Calculated properties

Crystal, Space group, Method, Result
Ag1 C1 Fe1 Sc2, "P4/mmm, no. 123", r²SCAN, carbon 2p occupation number per atom 3.6; occupied C 2p band center relative to the Fermi level -3.39 eV
Ce1 Cs3 Pa3 Se8, "R-3m, no. 166", r²SCAN+rVV10, protactinium 5f occupation number per atom 1.9; occupied Pa 5f band center relative to the Fermi level -0.95 eV; selenium 4p occupation number per atom 4.6; occupied Se 4p band center relative to the Fermi level -3.58 eV
K1 S2 Sb1, "C2/c, no. 15", r²SCAN+rVV10, potassium 3p occupation number per atom 6.0; occupied K 3p band center relative to the valence band maximum -13.13 eV; antimony 5s occupation number per atom 1.8; occupied Sb 5s band center relative to the valence band maximum -8.34 eV; antimony 5p occupation number per atom 2.5; sulfur 3p occupation number per atom 4.8
Ag1 Ba2 O3, "Immm, no. 71", r²SCAN, silver 4d occupation number per atom 9.4; occupied Ag 4d band center relative to the valence band maximum -4.72 eV; barium 5p occupation number per atom 5.8; occupied Ba 5p band center relative to the valence band maximum -12.08 eV; oxygen 2p occupation number per atom 5.2; occupied O 2p band center relative to the valence band maximum -2.60 eV
N3 Re1 Yb1, "C2/c, no. 15", r²SCAN, ytterbium 5d occupation number per atom 1.1; occupied Yb 5d band center relative to the valence band maximum -4.62 eV; ytterbium 4f occupation number per atom 13.6; occupied Yb 4f band center relative to the valence band maximum -0.25 eV; rhenium 5d occupation number per atom 4.3; occupied Re 5d band center relative to the valence band maximum -6.12 eV
CeTcMnSi2, I-4m2, r²SCAN, manganese 3d occupation number per atom 5.7; occupied Mn 3d band center relative to the Fermi level -2.59 eV; silicon 3p occupation number per atom 2.9; occupied Si 3p band center relative to the Fermi level -3.07 eV
Ag1 Co1 O4 Pt1, "Imma, no. 74", r²SCAN+U, oxygen 2p occupation number per atom 4.9; occupied O 2p band center relative to the valence band maximum -4.51 eV
Na2UMo2O10, P212121, r²SCAN, oxygen 2p occupation number per atom 4.7; occupied O 2p band center relative to the valence band maximum -1.91 eV
Cl2 Mn5 O12 Te4, "P2₁/c, no. 14", r²SCAN+U+rVV10, chlorine 3p occupation number per atom 5.7; occupied Cl 3p band center relative to the valence band maximum -2.84 eV; oxygen 2p occupation number per atom 5.1; occupied O 2p band center relative to the valence band maximum -3.88 eV
At5 In3 Tl2, "C2/m, no. 12", r²SCAN+rVV10, thallium 6s occupation number per atom 2.0; occupied Tl 6s band center relative to the valence band maximum -5.23 eV; thallium 6p occupation number per atom 1.0; occupied Tl 6p band center relative to the valence band maximum -3.68 eV; indium 5s occupation number per atom 1.9; occupied In 5s band center relative to the valence band maximum -3.53 eV
Ag3 Cl6 Pu1, "R-3, no. 148", r²SCAN+U, silver 4d occupation number per atom 9.9; occupied Ag 4d band center relative to the valence band maximum -2.05 eV; plutonium 6d occupation number per atom 1.8; plutonium 5f occupation number per atom 5.3; occupied Pu 5f band center relative to the valence band maximum -0.68 eV; chlorine 3p occupation number per atom 5.5
Ru3 Yb1 Zr2, "P4/mmm, no. 123", r²SCAN, ytterbium 5d occupation number per atom 2.1; occupied Yb 5d band center relative to the Fermi level -2.10 eV; ytterbium 4f occupation number per atom 13.3; occupied Yb 4f band center relative to the Fermi level -1.26 eV; zirconium 4d occupation number per atom 2.9; occupied Zr 4d band center relative to the Fermi level -2.53 eV
Ag2 Ga5 Zn4, "C2/m, no. 12", r²SCAN, gallium 4p occupation number per atom 2.5; occupied Ga 4p band center relative to the Fermi level -3.99 eV
C₇H₆ClNS, "P2₁/c, no. 14", r²SCAN+rVV10, sulfur 3p occupation number per atom 4.4; occupied S 3p band center relative to the valence band maximum -1.26 eV; chlorine 3p occupation number per atom 5.1; occupied Cl 3p band center relative to the valence band maximum -3.44 eV
Al1 K1 Na2 P2, "Ibam, no. 72", r²SCAN+rVV10, potassium 3p occupation number per atom 6.0; occupied K 3p band center relative to the valence band maximum -14.72 eV; aluminum 3p occupation number per atom 1.9; phosphorus 3p occupation number per atom 4.4; occupied P 3p band center relative to the valence band maximum -1.60 eV
As1 P3, "Pm, no. 6", r²SCAN+rVV10, arsenic 4s occupation number per atom 1.7; occupied As 4s band center relative to the valence band maximum -10.71 eV; arsenic 4p occupation number per atom 3.2; occupied As 4p band center relative to the valence band maximum -4.09 eV; phosphorus 3p occupation number per atom 3.3; occupied P 3p band center relative to the valence band maximum -4.15 eV